DFT results

Crystal  System  Theory  Remark  C_Q (e²qQ/h) of ¹⁷O [MHz]  Electric-field-gradient (EFG) asymmetry η
InGaZnO$_4$ in the amorphous state  O atom (bonded to 1 In, 1 Ga and 2 Zn; 3.69 Å from the defect) at an O vacancy holding two H (charge +2; as one H on metal and a hydroxyl; the missing O was bonded to 2 In and 1 Ga; nearest metals Ga at 1.8 Å, In at 2.1 Å, In at 3.0 Å, Ga at 3.7 Å and Ga at 3.7 Å)  r²SCAN  such values missed their lab check; a learned potential made the glass  -1.70  0.51